DFT results

crystal  case  method  magnetic moment within the O's atomic spheres (at 42.37 fs) [μB]  magnetic moment within the O's atomic spheres (at 53.25 fs) [μB]  magnetic moment within the O's atomic spheres (at 67.79 fs) [μB]  magnetic moment within the O's atomic spheres (at 83.99 fs) [μB]
reconstructed clean m-HfO<sub>2</sub>(001) surface  recoil ejection of O from the surface, kick along the outward normal to the O atom, which has 3 O-Hf bonds to the surface and lies 1.59 Å below the highest atom, 1.06 nm² cell at 0 K, one trajectory after a recoil of 12.32 eV  r2SCAN molecular dynamics  1.16  1.29  1.36  1.37